First-principles data

3C-silicon carbide
functional: PET-MAD-S 1.6 (machine-learned potential)
energy relative to the R3m phase: -2.22 meV atom⁻¹